B2GP-PLYP-D3(BJ)//ωB97X-D3(BJ) predicts that gaseous Re(O)H (name: hydridooxorhenium) (remark: not checked against measurements; a ground state's spin is unsure) has a vertical ionization energy of 9.03 eV, an adiabatic ionization energy of 8.42 eV, a vertical electron affinity of 1.05 eV and an adiabatic electron affinity of 1.18 eV. r2SCAN-D4//ωB97X-D3(BJ) gives gaseous AlMe2(SiCl3) (name: dimethyl(trichlorosilyl)aluminium) (remark: not checked against measurements) a vertical ionization energy of 9.05 eV, an adiabatic ionization energy (the cation is rearranged) of 8.21 eV, a vertical electron affinity of 0.61 eV, an adiabatic electron affinity of 1.26 eV and an anion vertical detachment energy of 2.05 eV. CCSD(T)//ωB97X-D3(BJ) predicts that gaseous Al(OMe)2 (name: dimethoxoaluminium) (remark: not checked against measurements) has a vertical ionization energy of 8.04 eV, an adiabatic ionization energy of 6.80 eV, a vertical electron affinity of 1.10 eV, an adiabatic electron affinity of 1.52 eV and an anion vertical detachment energy of 1.88 eV. r2SCAN-D4//ωB97X-D3(BJ) predicts that gaseous RuCl3(NH2) (name: amidotrichlororuthenium) (remark: not checked against measurements) has a vertical ionization energy of 8.56 eV, an adiabatic ionization energy of 8.48 eV and a vertical electron affinity of 1.95 eV. r2SCAN-D4//ωB97X-D3(BJ) predicts that gaseous Si(CH2tBu)Cl3 (name: trichloro(neopentyl)silane) (remark: not checked against measurements) has a vertical ionization energy of 9.98 eV, an adiabatic ionization energy of 9.39 eV and an anion vertical detachment energy of 2.55 eV. r2SCAN-D4//ωB97X-D3(BJ) gives gaseous ZrH3 (name: zirconium trihydride) (remark: not checked against measurements) a vertical ionization energy of 7.70 eV, an adiabatic ionization energy of 7.51 eV and a vertical electron affinity of 0.65 eV. CCSD(T)//ωB97X-D3(BJ) gives gaseous AsF (name: arsenic monofluoride) (remark: not checked against measurements) a vertical ionization energy of 9.42 eV, an adiabatic ionization energy of 9.33 eV, a vertical electron affinity of 0.88 eV, an adiabatic electron affinity of 0.98 eV and an anion vertical detachment energy of 1.07 eV. PBE0-D3(BJ)//ωB97X-D3(BJ) gives gaseous SiF3(OEt) (name: ethoxytrifluorosilane) (remark: not checked against measurements) a vertical ionization energy of 11.51 eV and an adiabatic ionization energy of 10.58 eV.